ordered In₀.₅Ga₀.₅N (Pmc2₁)
functional: GFN1-xTB (tight binding)
mean atomic volume: 15 Å³ per atom

CdHgS2 (P3m1), 4 + 4 superlattice
functional: PBE
mean atomic volume: 26 Å³ per atom

Al2AsSb (R3m)
functional: PBE
calculated bandgap energy: 0.4 eV

SnS2, sheet, two layers, parallel, S over S
functional: PET-OMAD-S+D3(BJ) (machine-learned potential)
bilayer E_bind per unit area: 0.289 J m⁻²

HfSnGeSiO8 (P2), 2 + 2 superlattice
functional: PBEsol
mean nearest-neighbour (NN) distance of tin for a coordination number of 4: 2.110 Å
mean nearest-neighbour (NN) distance of hafnium for a coordination number of 4: 2.104 Å

ordered Ta₀.₅Nb₀.₅SiC₂ (P3m1), 1 + 1 superlattice
functional: PBE
remark: doubtful: it includes the strain energy of another functional's geometry
E_form: 0.1 eV atom⁻¹

HfZrS2TeSe (Pm), 1 + 1 superlattice
functional: PBE+D3(BJ)
electronic density of states near the Fermi level (within about 0.4 eV): 0.154 states/eV per atom

AlGaCO (P3m1), 3 + 3 superlattice
functional: PBEsol
E_form: -0.8 eV atom⁻¹

ScInGa₂O₆ (R3), 2 + 2 superlattice
functional: SevenNet-l3i5 (machine-learned potential)
E_form: -2.2 eV atom⁻¹

InAlGaN₃ (Pmm2), 2 + 2 superlattice
functional: PBEsol+D3(BJ)
electron band mass: 0.14 mₑ

NiBr₂, free-standing 2D crystal
functional: HSE06
magnetization M: 0.7 μ_B/atom

ordered In₀.₅Al₀.₂₅Ga₀.₂₅N (I4̄), 3 + 3 superlattice
functional: HSE06@PBE
calculated bandgap energy: 1.8 eV

SnSe₂, free-standing 2D crystal, two layers, turned 180°, Se over Se
functional: PBE+D3
E_vac − E_CBM: 5.1 eV

ordered Si₀.₅Ge₀.₅ (Pmma), 4 + 4 superlattice
functional: PBE
mean atomic volume: 22 Å³ per atom

Cs₂CdPbF₆ (R3̄m), 2 + 2 superlattice
functional: PBEsol
electron band mass: 0.54 mₑ

SbBiSeTe₂, free-standing 2D crystal, two layers, parallel, Te over Se
functional: PBE+D3
bilayer E_bind per unit area: 0.353 J m⁻²